Simulation summary

When MgLu2O4 (space group I4/mmm) (at 1.5 GPa) is calculated with LDA, the lowest ω_opt(Γ) (< 0 if imaginary) is -146.7 cm-1.

When cubic Fe2 Re1 Si1 (space group Fm-3m, #225) is calculated with SevenNet-0 (machine-learned potential), the lowest ω_opt(Γ) (< 0 if imaginary) is 128.8 cm-1.

When alpha-cobalt diiodide is calculated with LDA (remark: not the ground state; doubtful), the lowest ω_opt(Γ) (< 0 if imaginary) is 103.6 cm-1.

When 1T-tin(IV) selenide ([11-20] axis strained by +1.5%, remaining dimensions unchanged) is calculated with PBE+D3(BJ), the lowest ω_opt(Γ) (< 0 if imaginary) is 121.8 cm-1.

When akimotoite (MgSiO3) (space group R-3) (-2% uniaxial strain along [0001]) is calculated with PET-OMat-S (machine-learned potential), the lowest ω_opt(Γ) (< 0 if imaginary) is 281.2 cm-1.

When cubic Cd1 Cu3 O4 (space group Pm-3m, #221) is calculated with PBEsol, the lowest ω_opt(Γ) (< 0 if imaginary) is 83.39 cm-1.

We ran PET-OMat-S (machine-learned potential) on an ultrathin sheet of Ge1 I4 Mg1 and found that its lowest ω_opt(Γ) (< 0 if imaginary) is 48.30 cm-1.

We ran LDA on trigonal ordered MoSe1.5Te0.5 (space group P3m1, #156) (-3% equibiaxial strain in (0001)) and found that its lowest ω_opt(Γ) (< 0 if imaginary) is 27.72 cm-1.